Computed values

According to r2SCAN+rVV10, the reaction Li* + F* + Hdmae(g) → Li(dmae)* + HF(g) (dmae = 2-dimethylaminoethoxide) at a top Li atom (originally bonded to 5 F) on LiF(100) (1.18 nm² cell) (remark: not checked against measurements) has a ligand-uptake reaction energy of 0.67 eV.
At the r2SCAN+rVV10 level, an O atom (bonded to C and Si; one of 2 alike) of intact adsorbed Si(OEt)4 on clean (001) face of TiSi2 in the C54 structure (coverage 0.64 per nm²) (remark: the thin slab distorts; the surface is metastable, as it has a lower form) shows an O-C bond distance of 1.42 Å, an O-Si bond distance of 1.66 Å and a vertical position with respect to the top non-H surface atom prior to adsorption of 3.6 Å.